Crystal & Space group & System & Method & Remark & Result \\
\hline
Ga2AlSbTe3 & Cm & - & r2SCAN & - & enthalpy of formation -0.38 eV atom⁻¹ \\
YScAu2Ge2 (yttrium scandium gold germanide) & P3m1 & +1.6% biaxial strain in the (0001) plane & PBEsol & without LO-TO splitting & highest Γ-point phonon frequency 232 cm^-1 \\
LiBeAs & P4/nmm & - & GW (G₀W₀@PBE) & - & computed minimum direct band gap 1.984 eV \\
KSrHgAs & F-43m & - & PBEsol & - & harmonic mean of the directional hole effective masses 0.297 mₑ; Hill shear modulus 20.91 GPa; Hill Young's modulus EH 51.53 GPa; elastic constant C11 58.55 GPa; elastic constant C12 18.80 GPa \\